DFT results

Task: estimate the DFT-PBEsol result for Pd4Ni3Ga in I4/mmm.
Answer: formation enthalpy -0.19 eV/atom

Q: What does DFT-HSE06 give for ZnGeSe3 in R-3?
A: The formation enthalpy is -0.32 eV/atom.